First-principles data

At the RPBE//rev-vdW-DF2 level, CH3CH2O(a) → CH3CHO(a) + H(a) on the Ru(0001) facet (remark: not checked against measurements) shows a Δ_rE for separately adsorbed species of 0.20 eV.